{"compound": "a-InGaZnO4 at a low density of 4.75 g/cm³", "system": "Zn atom (neighbours O at 1.86, 1.88 and 1.91 Å; nearest metal Ga at 3.06 Å; 4.64 Å from the defect) at an O vacancy holding two H (charge +1; as H2; the missing O was bonded to 1 Ga and 2 Zn; nearest metals Ga at 1.8 Å, Zn at 2.6 Å, Zn at 2.8 Å, In at 3.1 Å and Ga at 3.7 Å)", "method": "r²SCAN", "remark": "a learned potential made the glass; the structure isn't a minimum in HSE06; this form is never the stable one in HSE06", "s-orbital spin population in the atom's PAW sphere [electrons]": 0.004, "p-orbital spin population in the atom's PAW sphere [electrons]": 0.003, "d-projected spin population within the atomic PAW sphere [electrons]": 0.001}
{"compound": "amorphous Ga-Zn oxide (Ga:Zn = 1:1)", "system": "Zn atom (neighbours O at 1.86, 1.92 and 1.96 Å; H at 1.77 Å; nearest metal Zn at 3.06 Å; 1.77 Å from the defect) at interstitial H (charge 0; as H on metal; nearest metals Zn at 1.8 Å, Zn at 1.9 Å, Zn at 3.0 Å, Ga at 3.2 Å and Zn at 3.3 Å)", "method": "LAK on r2SCAN geometries", "remark": "a learned potential made the glass; the structure isn't a minimum in HSE06; this form is never the stable one in HSE06", "s-orbital spin population in the atom's PAW sphere [electrons]": -0.009, "p-orbital spin population in the atom's PAW sphere [electrons]": 0.017, "d-projected spin population within the atomic PAW sphere [electrons]": 0.068}